Simulation summary

Within PBE, antifluorite Li₂Te is found to have a hole effective mass (harmonic mean over directions) of 0.472 m_e.

ordered Mg₀.₅Zn₀.₅Se (space group #156) (ε_biax = -1.5% in the (0001) plane, all other strains zero) was studied in PBEsol, where its hole effective mass (harmonic mean over directions) equals 0.342 m_e and its strain energy E_s equals 5.195 meV per atom.

3R-YCuO₂ was studied in PBEsol (remark: doubtful), where its hole effective mass (harmonic mean over directions) equals 1.609 m_e.

rock-salt BaTe (space group Fm-3m) (-1% biaxial strain in the (110) plane) was studied in PBE+D3(BJ), where its hole effective mass (harmonic mean over directions) equals 0.277 m_e, its strain energy E_s equals 1.731 meV per atom and its direction-averaged in-plane stress σ_ip (positive for tension) equals -0.665 GPa.

Within r2SCAN, GeSi3 (space group P3m1) (+0.8% biaxial strain in the (0001) plane) is found to have a hole effective mass (harmonic mean over directions) of 0.209 m_e, a strain energy E_s of 1.807 meV per atom and a direction-averaged in-plane stress σ_ip (positive for tension) of 1.797 GPa.

defect chalcopyrite CdAl₂Se₄ was studied in PBEsol (remark: doubtful), where its hole effective mass (harmonic mean over directions) equals 0.393 m_e.

Al₂BP₃ (space group #119) (-1% axial strain in the [100] direction) was studied in r2SCAN, where its hole effective mass (harmonic mean over directions) equals 0.345 m_e.

InGaAlN₃ (space group #156) was studied in LAK (remark: doubtful), where its hole effective mass (harmonic mean over directions) equals 0.511 m_e.

Within PBE, ordered Mg₀.₇₅Zn₀.₂₅O (space group #221) (-3% isotropic strain within the (001) plane) (remark: doubtful) is found to have a hole effective mass (harmonic mean over directions) of 0.864 m_e.

Within r2SCAN, rock-salt NaCl (space group #225) is found to have a hole effective mass (harmonic mean over directions) of 1.329 m_e.

ordered Sc₀.₅Al₀.₅N (space group #156) (ε_biax = -4.5% in the (0001) plane, all other strains zero) was studied in PBE, where its hole effective mass (harmonic mean over directions) equals 1.847 m_e, its strain energy E_s equals 65.74 meV per atom and its direction-averaged in-plane stress σ_ip (positive for tension) equals -20.14 GPa.

rutile SnO₂ (ε_biax = +2.25% in the (001) plane, all other strains zero) was studied in PBE (remark: doubtful: the gap is so narrow that the bands may be inverted), where its hole effective mass (harmonic mean over directions) equals 1.522 m_e.

wurtzite ZnTe (space group P63mc) (at 3 GPa) was studied in LDA, where its hole effective mass (harmonic mean over directions) equals 0.227 m_e. As measured, ZnTe (F-43m) at ambient pressure has a hole mass of 0.68 m_e.

rock-salt CaTe (at 0.5 GPa) was studied in PBEsol, where its hole effective mass (harmonic mean over directions) equals 0.300 m_e, its Hill-averaged shear modulus G_H equals 26.31 GPa, its VRH Young's modulus equals 65.49 GPa, its single-crystal elastic constant C11 equals 99.88 GPa and its single-crystal elastic constant C12 equals 14.19 GPa.

ScGaN2 (space group R-3m) was studied in r2SCAN+rVV10, where its hole effective mass (harmonic mean over directions) equals 0.637 m_e.

Within mBJ, antiperovskite K₃AuO (-0.5% isotropic strain within the (001) plane) (remark: doubtful) is found to have a hole effective mass (harmonic mean over directions) of 2.256 m_e.